Simulation summary

Q: What does r2SCAN meta-GGA give for Sr2MnNbO6 in C2/m?
A: The theoretical direct band gap is 0.84 eV.

Task: estimate the DFT (PBE) result for Mg2NCl in R-3m, #166.
Answer: theoretical direct band gap 2.25 eV

Q: What does r²SCAN+U give for Li2CrO3 in C2/m, #12?
A: The theoretical direct band gap is 0.91 eV.

Task: estimate the HSE06 hybrid DFT result for TlLuTeSe in P21/m, #11.
Answer: theoretical direct band gap 1.99 eV